r²SCAN run on YScMg2 (space group P4/mmm) finished: magnetic polarization J = 0.028 T, spin polarisation at the Fermi level = -9 %
r²SCAN run on MgFeIr2 (space group Fm-3m) finished: magnetic polarization J = 0.87 T, spin polarisation at the Fermi level = 51 %
r²SCAN run on Y₃PdAl₃ (space group #12) finished: magnetic polarization J = 0.047 T, spin polarisation at the Fermi level = 18 %
r²SCAN run on U₅Re₃C₈ (space group #127) finished: magnetic polarization J = 0.092 T, spin polarisation at the Fermi level = 19 %
r²SCAN run on CrMnSi₂ (space group #4) finished: magnetic polarization J = 0.73 T, spin polarisation at the Fermi level = -77 %
r²SCAN run on ScNiRuP₂ (space group #119) finished: magnetic polarization J = 0.032 T, spin polarisation at the Fermi level = 7 %
r²SCAN run on VCoNiPt (space group #47) finished: magnetic polarization J = 0.022 T, spin polarisation at the Fermi level = 89 %
r²SCAN run on MgMnCu₄Ga₂ (space group #123) finished: magnetic polarization J = 0.44 T, spin polarisation at the Fermi level = -2 %
r2SCAN+U run on SrLa2Mn3O9 (space group P-3c1) finished: magnetic polarization J = 0.73 T, spin polarisation at the Fermi level = 100 %
r²SCAN run on Sc₄MgCo₃ (space group #123) finished: magnetic polarization J = 0.095 T, spin polarisation at the Fermi level = 57 %
r²SCAN run on Y₂MnRu₅B₂ (space group #127) finished: magnetic polarization J = 0.19 T, spin polarisation at the Fermi level = 21 %
r2SCAN+rVV10 run on Rb₂Y₂PaTe₆ (space group #12) finished: magnetic polarization J = 0.027 T